* prereaction complex for gas-phase formation of RhH(SH)Cl(CO) from RhCl(CO) and H<sub>2</sub>S by oxidative addition (OA), spin multiplicity 3: ωB97X-D3(BJ) S-H distance (bond that the reaction breaks) 1.35 Å, S-H Mayer bond order (bond that the reaction breaks) 0.95, Rh-S distance (bond that the reaction forms) 2.53 Å, Rh-S Mayer bond order (bond that the reaction forms) 0.48, Rh-H distance (bond that the reaction forms) 2.91 Å, Rh-H Mayer bond order (bond that the reaction forms) 0.00